Simulation summary

At the HSE06 hybrid DFT level, Sr2Ge4Sb3As [Cm] shows a calculated band gap of 0.33 eV. According to revTPSS, VNb4Ge [Amm2, #38] has a calculated band gap of 0.00 eV. At the MS-PBEl level, Al2Co3W [P4/mmm, #123] (+1.5% biaxial (001) strain at constant perpendicular cell length) shows a calculated band gap of 0.00 eV. According to HISS, Cu2ZnSiSe2Te2 [Fmm2] (-2% uniaxial strain along [001]) has a calculated band gap of 1.34 eV.